PET-OMat-S (machine-learned potential) run on In4Al3GaS6Se2, 2D form finished: energy of mixing from In2Ga2S3Se and In2Al2S3Se as such sheets = 4.997 meV/atom